First-principles data

compound & case & functional & Mo-Br bond length in the transition state (breaking bond) [Å] & ν_imag of the transition state (magnitude, slab frozen) [cm⁻¹] & net Bader charge on the adsorbate in the activated complex [e] & ΔZPE‡ (forward) [eV] \\
\hline
MoBr4* dissociation to MoBr3* + Br* on CH3/Mo(110) with 7.1 CH3 species/nm² & surface cell area 1.12 nm² & rev-vdW-DF2 & 3.04 & 48 & -1.13 & -0.02 \\